Calculations on RuPSe (No. 14) with r²SCAN+rVV10 yield a ρ of 7.17 g/cm³ and an atomization energy per atom of 4.87 eV per atom. In experiments on it, the density is 7.14 g/cm³ (arsenopyrite type, 298 K, X-ray density). With r²SCAN, we obtain for Li8Ti5Mn3Co8Ge8 (No. 217) a ρ of 6.48 g/cm³, an energy relative to competing phases of 82 meV per atom, an atomization energy per atom of 3.95 eV per atom and a density of states at the Fermi level of 0.24 per eV per atom. Calculations on LaYNi2Te5 (No. 5) with r²SCAN+rVV10 yield a ρ of 7.00 g/cm³, an energy relative to competing phases of 56 meV per atom, an atomization energy per atom of 4.46 eV per atom and a density of states at the Fermi level of 0.25 per eV per atom. Calculations on SnMoN2 (No. 187) with r²SCAN+rVV10 yield a ρ of 7.95 g/cm³, an energy relative to competing phases of 46 meV per atom, an atomization energy per atom of 5.09 eV per atom and a density of states at the Fermi level of 0.19 per eV per atom. Calculations on Ba2SiSb6 (R-3m) with r²SCAN yield a ρ of 6.15 g/cm³, an energy relative to competing phases of 284 meV per atom, an atomization energy per atom of 3.00 eV per atom and a density of states at the Fermi level of 0.54 per eV per atom. Calculations on PdPt2Au (No. 12) with r²SCAN yield a ρ of 18.32 g/cm³, an energy relative to competing phases of 23 meV per atom, an atomization energy per atom of 4.75 eV per atom and a density of states at the Fermi level of 1.13 per eV per atom. Calculations on Ta2PtSn3 (No. 63) with r²SCAN yield a ρ of 11.88 g/cm³, an energy relative to competing phases of 194 meV per atom, an atomization energy per atom of 5.32 eV per atom and a density of states at the Fermi level of 0.37 per eV per atom. Calculations on Pd5Se2 (No. 15) with r²SCAN yield a ρ of 9.97 g/cm³, an energy relative to competing phases of 38 meV per atom, an atomization energy per atom of 3.85 eV per atom and a density of states at the Fermi level of 0.52 per eV per atom. With r²SCAN, we obtain for TiFe2Ni4Zn2Al3 (No. 164) a ρ of 6.94 g/cm³, an energy relative to competing phases of 76 meV per atom, an atomization energy per atom of 4.24 eV per atom and a density of states at the Fermi level of 0.56 per eV per atom. With r²SCAN, we obtain for CoMnFeCrN4 (No. 156) a ρ of 6.21 g/cm³, an energy relative to competing phases of 147 meV per atom, an atomization energy per atom of 4.68 eV per atom and a density of states at the Fermi level of 0.31 per eV per atom. With r²SCAN+rVV10, we obtain for NbCuAu3As2 (No. 174) (treated as non-magnetic) a ρ of 12.04 g/cm³, an atomization energy per atom of 4.12 eV per atom and a density of states at the Fermi level of 0.341 per eV per atom. Calculations on ZnHfO3 (No. 29) with r²SCAN yield a ρ of 8.53 g/cm³, an energy relative to competing phases of 30 meV per atom and an atomization energy per atom of 6.18 eV per atom. Calculations on ZrAg3Si (No. 63) with r²SCAN yield a ρ of 8.38 g/cm³, an energy relative to competing phases of 62 meV per atom, an atomization energy per atom of 4.12 eV per atom and a density of states at the Fermi level of 0.30 per eV per atom. Calculations on Be6Al2O9 (No. 157) with HSE yield a ρ of 3.30 g/cm³. With r²SCAN+rVV10, we obtain for IrMoO5 (No. 14) a ρ of 7.76 g/cm³, an energy relative to competing phases of 50 meV per atom, an atomization energy per atom of 5.55 eV per atom and a density of states at the Fermi level of 0.29 per eV per atom. Calculations on Li2BaTe2 (No. 164) with r²SCAN+rVV10 yield a ρ of 4.33 g/cm³, an energy relative to competing phases of 18 meV per atom and an atomization energy per atom of 3.62 eV per atom.